LDA predicts that ZrPd2Sn (P63/mmc) has a density of states N(E) averaged over approximately EF ± 0.2 eV of 0.645 states/eV per atom.
PBEsol predicts that AgAl5Ni4 (P4/mmm) has a density of states N(E) averaged over approximately EF ± 0.2 eV of 0.363 states/eV per atom, a G_Hill of 66.14 GPa, an E_VRH of 173.5 GPa, a single-crystal elastic constant C11 of 217.2 GPa, a single-crystal elastic constant C12 of 123.5 GPa and a single-crystal elastic constant C13 of 131.6 GPa.
optB88-vdW gives PtAl4Ge (P4/mmm) a density of states N(E) averaged over approximately EF ± 0.2 eV of 0.247 states/eV per atom.
r2SCAN gives NaS2Zr (R-3m) a density of states N(E) averaged over approximately EF ± 0.2 eV of 0.396 states/eV per atom, an average Fermi velocity of 5.178 10⁵ m/s, an unscreened plasma energy averaged over polarisation directions of 3.917 eV, an intraband plasma energy for polarisation parallel to the basal plane of 4.712 eV, a c-axis Drude plasma frequency of 1.275 eV and a bulk resistivity × MFP, directional mean of 18.21 10⁻¹⁶ Ω m².